formula & case & functional & remark & length of each of the 3 shortest Mn–Si contacts, counting neighbors of Mn and of its unrelaxed position [angstrom] & Mn–Si bond-stretching force constant k (3 closest Si among the neighbours of Mn and of its original site) [eV/Å²] & interatomic distance between Mn and the closest of the carbon atoms neighboring it or its unrelaxed position [angstrom] & stretching constant k(Mn–C) for the nearest C among atoms neighboring Mn or its starting site [eV/Å²] & d(Mn–C) for the 2nd–3rd closest C neighboring Mn or its starting site [angstrom] & Mn–C bond-stretching force constant k (2nd–3rd closest C among the neighbours of Mn and of its original site) [eV/Å²] \\
\hline
4H-SiC & Mn on C's site, 4H polytype, quasi-cubic (k) C site, charge +1, 2 unpaired electrons, Mn relaxed off the site, like an interstitial beside a vacancy & HSE06 & from a small supercell, whose images affect the defect strongly & 2.14 & 14.5 & 2.25 & 3.6 & 2.31 & 2.2 \\